First-principles data

| compound | symmetry | case | method | result |
|---|---|---|---|---|
| Hf3Cr3CN5 | P3m1 | - | PBE | net spin moment 0.60 μ_B/atom |
| TlAlH$_4$ | I4/mcm, tetragonal | biaxially strained by +3% in the (001) plane | GLLB-SC | average electron effective mass 0.32 m_0 |
| ZnSnS2 | P-6m2 | - | rev-vdW-DF2 | lattice constant a 3.843 angstrom; lattice parameter c 17.26 angstrom; ρ$_{calc}$ 3.734 g cm⁻³; mean distance to the closest neighbouring atom 2.437 angstrom |
| YSc$_2$In$_2$N$_5$ | R3m, rhombohedral | - | PBE | average electron effective mass 0.56 m_0 |
| monoclinic ordered PdTe$_{0.5}$Se$_{0.5}$S | P2$_1$ | under 6 GPa pressure | rVV10 | lattice constant a 6.189 angstrom; length of lattice vector b 6.115 angstrom; lattice parameter c 6.214 angstrom; ρ$_{calc}$ 6.828 g cm⁻³; mean distance to the closest neighbouring atom 2.413 angstrom; minimum first-shell distance around S 2.280 angstrom |
| MgLa$_6$Al | P4/mmm, tetragonal | - | r2SCAN | E$_{form}$ -0.13 eV/atom |
| GeSi3O8 | Cmmm | +0.8% biaxial strain in the (001) plane | GLLB-SC | harmonic mean of the directional hole effective masses 1.413 m_0 |
| Mg$_2$SiGeO$_6$ | Cm, monoclinic | [010]–[100] shear strain: +3.38% | LDA | average electron effective mass 0.37 m_0 |